DD-PBE0 on HSE06 geometries predicts that Au on Ga's site in zinc-blende GaP (F-43m) (charge +1, spin 3/2, about Td symmetry, nucleus: Ga with 4 P at 2.36 Å, 6.67 Å from the atom with the most spin, mean of 12 alike) (remark: the ground state is unsure; the isotropic part lacks core polarization) has an A_iso(⁶⁹Ga) of -3.42 MHz and an anisotropic part (A∥ − a_iso)/2 of the ⁶⁹Ga hyperfine interaction of -0.10 MHz.

hybrid DFT (HSE06) predicts that the N–Fe complex (N_i–Fe_Ga) in wurtzite gallium(III) nitride (P63mc) (charge 0, spin 2, about Cs symmetry, nucleus: Ga with 4 N at 1.92 to 1.93 Å, 3.34 Å from the atom with the most spin, mean of 2 alike) (remark: the isotropic part lacks core polarization) has an A_iso(⁶⁹Ga) of 10.0 MHz and an anisotropic part (A∥ − a_iso)/2 of the ⁶⁹Ga hyperfine interaction of 1.20 MHz.

hybrid DFT (HSE06) predicts that the Mo–Ga complex (Mo_In–Ga_In) in cubic indium sesquioxide (charge +1, spin 1, on the In site with 6 O at a mean 2.18 Å and the In site with 6 O at a mean 2.19 Å, about C1 symmetry, nucleus: Ga with 6 O at 2.00 to 2.24 Å, part of the defect, 3.35 Å from the atom with the most spin) (remark: the isotropic part lacks core polarization) has an A_iso(⁶⁹Ga) of 58.6 MHz and an anisotropic part (A∥ − a_iso)/2 of the ⁶⁹Ga hyperfine interaction of 1.27 MHz.

hybrid DFT (HSE06) gives In on Ga's site next to Li on Ga's site in beta-Ga2O3 (C2/m) (charge -1, spin 1/2, on the Ga site with 4 O at a mean 1.84 Å and the Ga site with 6 O at a mean 2.00 Å, about C1 symmetry, nucleus: Ga with 6 O at 1.92 to 2.07 Å, 1.98 Å from the atom with the most spin) (remark: the isotropic part lacks core polarization) an A_iso(⁶⁹Ga) of -71.3 MHz and an anisotropic part (A∥ − a_iso)/2 of the ⁶⁹Ga hyperfine interaction of -0.75 MHz.

PBEsol on HSE06 geometries gives C on As's site next to a vacancy of As in zinc-blende GaAs (F-43m) (charge +1, spin 1/2, about Cs symmetry, nucleus: Ga with 3 As at 2.44 to 2.45 Å, with the most spin) (remark: this charge is never the stable one; the isotropic part lacks core polarization) an A_iso(⁶⁹Ga) of 468 MHz and an anisotropic part (A∥ − a_iso)/2 of the ⁶⁹Ga hyperfine interaction of 54.4 MHz.

r2SCAN on HSE06 geometries gives the Co–Ga complex (Co_i–Ga_Si) in diamond cubic elemental silicon (Fd-3m) (charge 0, spin 1, about C3v symmetry, nucleus: Ga with 4 Si at 2.35 to 2.45 Å and 1 Co at 2.43 Å, part of the defect, 2.43 Å from the atom with the most spin) (remark: the isotropic part lacks core polarization; in a test radical the isotropic part was over 25% off the all-electron value) an A_iso(⁶⁹Ga) of 1.86 MHz and an anisotropic part (A∥ − a_iso)/2 of the ⁶⁹Ga hyperfine interaction of -7.28 MHz.

r2SCAN on HSE06 geometries gives Ga on Al's site next to Li on Al's site in wurtzite AlN (P63mc) (charge 0, spin 1, about Cs symmetry, nucleus: Ga with 4 N at 1.92 to 1.95 Å, part of the defect, 3.17 Å from the atom with the most spin) (remark: the isotropic part lacks core polarization; in a test radical the isotropic part was over 25% off the all-electron value) an A_iso(⁶⁹Ga) of -45.6 MHz and an anisotropic part (A∥ − a_iso)/2 of the ⁶⁹Ga hyperfine interaction of -0.76 MHz.

DD-PBE0 on HSE06 geometries gives Ga on Sn's site next to Sb on Sn's site in rutile SnO2 (P42/mnm) (charge +1, spin 1/2, about Cs symmetry, nucleus: Ga with 6 O at 1.96 to 2.16 Å, part of the defect, 2.16 Å from the atom with the most spin) (remark: the isotropic part lacks core polarization) an A_iso(⁶⁹Ga) of -31.8 MHz and an anisotropic part (A∥ − a_iso)/2 of the ⁶⁹Ga hyperfine interaction of 0.66 MHz.